Computed values

Compound; Space group; Case; Theory; Remark; Result
α-quartz silica; P3_221; substitutional vanadium on the silicon site, charge -1, spin 1, about C2 symmetry, nucleus: Si with 4 O at 1.58 to 1.63 Å, 3.16 Å from the atom with the most spin, mean of 2 alike, the higher in isotropic coupling's size of 2 such; DFT-HSE06; -; "integrated spin magnetization in the atom's Voronoi volume 0.005 electrons; PAW-sphere s spin population of the atom 0.001 electrons; p contribution to the site's PAW-sphere spin magnetisation 0.002 electrons; Nd↑ − Nd↓ in the atom's PAW sphere 0.001 electrons"
amorphous InGaZnO4; -; "Ga atom (bonded to 4 O; 3.52 Å from the defect) at an O vacancy holding two H (charge 0; as one H on metal and a hydroxyl; the missing O was bonded to 3 In; nearest metals In at 2.0 Å, In at 2.1 Å, In at 2.3 Å, Zn at 3.0 Å and Zn at 3.2 Å)"; DFT-r2SCAN; "not checked against measurements; a learned potential made the glass; it may ionize in a larger cell; includes a lasting rearrangement of the glass; with the core hole its sign may differ"; "initial-state Ga 1s core-level shift (CLS) from the mean Ga binding energy in the defect-free film 0.23 eV; Ga 1s binding energy shift without final-state effects, relative to the same atom in the absence of the defect 0.19 eV"
clean (0001) surface of ruthenium; -; "tricarbonyl(trimethylenemethane)ruthenium adsorbed on a full inhibitor layer of aniline (bound by aniline → C6H6N* + ½ H2; 1.9 per nm²), less one molecule per cell,, cell footprint 1.57 nm²"; transition-state theory on r²SCAN+rVV10; "not checked against measurements; with estimated vibrations"; "Arrhenius E_des for intact molecular desorption at 250 °C 4.03 eV; log10(A_des / s⁻¹) for molecular desorption at 250 °C 18.2; log10 of the first-order rate constant for molecular desorption in s⁻¹ at 150 °C -29.8; log10 of the first-order rate constant for molecular desorption in s⁻¹ at 250 °C -20.6; log10 of the first-order rate constant for molecular desorption in s⁻¹ at 350 °C -14.4"
m-hafnium oxide; -; oxygen-site vacancy complexed with substitutional niobium on the hafnium site, O site surrounded by 4 Hf atoms averaging 2.20 Å away, m_tot(q = -2) = 1 μB, m_tot(q = -3) = 2 μB, q = -3 not in its ground-state configuration; DFT-r2SCAN; "one charge would lose its carrier to a band; such energies were too low in their lab check"; vertical photoionization energy for electron emission from charge state -3 0.48 eV
the reaction MoO(C2H5)Cl3* + H* → MoOCl3* + C2H6* on Mo(110); -; -; RPBE//rev-vdW-DF2; this method puts whole depositions too far uphill; surface reaction energy ΔE, each adsorbate in its own cell -0.57 eV